- tetragonal Al$_2$S$_3$, manganese-on-aluminum substitution (Mn$_{\mathrm{Al}}$), 8e (0, 0.25, 0.2), under optimal growth conditions for forming this defect: r2SCAN with HSE06 band edges (remark: further charges may be stable) charge-state -1 formation energy (E$_F$ at the VB maximum) 1.35 eV
- α-TiNBr (space group Pmmn), Fe on Ti's site, in equilibrium with the phases into which the crystal would decompose: r2SCAN+rVV10 with HSE06 band edges (remark: further charges may be stable) charge-state +3 formation energy (E$_F$ at the VB maximum) 1.30 eV